{"formula": "Ge dangling bond with two Ge and one O back bonds near the Ge(001)/GeO2 interface", "case": "0.9 Å into the Ge from interface 1, total charge 0, reaction: Ge-H + H2O → Ge-OH + H2", "xc": "r²SCAN", "remark": "one path at one site in one model; an end point may not be fully relaxed; more than one step, with one saddle converged; not checked against measurements", "energy at the top of the reaction barrier, taking the isolated uncharged passivated site plus H2O in vacuum as zero [eV]": 1.13}
{"formula": "•Ga≡N3 defect near the interface of SiO2 on polar-face GaN", "case": "0.7 Å into the GaN from interface 1, the Ga face, (0001), of GaN against SiO2, total charge 0, reaction: Ga-H + H2O → Ga-OH + H2", "xc": "r²SCAN+rVV10", "remark": "one path at one site in one model; an end point may not be fully relaxed; more than one step, with one saddle converged; not checked against measurements", "energy at the top of the reaction barrier, taking the isolated uncharged passivated site plus H2O in vacuum as zero [eV]": 0.62}
{"formula": "SiO2 on Si0.75Ge0.25(001) with the in-plane lattice parameter of the Si0.75Ge0.25 fixed to that of Si", "case": "Si dangling bond (backed by two Si and one Ge, a centre of the Pb family) near the interface, 0.9 Å into the Si0.75Ge0.25 from interface 1, total charge 0, reaction: Si-H + H2O → Si-OH + H2", "xc": "r²SCAN", "remark": "one path at one site in one model; an end point may not be fully relaxed; not checked against measurements", "energy at the top of the reaction barrier, taking the isolated uncharged passivated site plus H2O in vacuum as zero [eV]": 1.38, "final-state energy relative to the isolated neutral passivated site and gas-phase H2O [eV]": -0.43}
{"formula": "threefold-coordinated As with a dangling bond (bonded to one Al, one Ga and one In) near the interface of Al2O3 on As-terminated (001) In0.5Ga0.5As", "case": "1.0 Å into the In0.5Ga0.5As from interface 2, the lower As-terminated (001) face of In0.5Ga0.5As against Al2O3, total charge 0, reaction: As-H + H2O → As-OH + H2", "xc": "r²SCAN", "remark": "one path at one site in one model; an end point may not be fully relaxed; more than one step, with one saddle converged; not checked against measurements", "energy at the top of the reaction barrier, taking the isolated uncharged passivated site plus H2O in vacuum as zero [eV]": 0.94}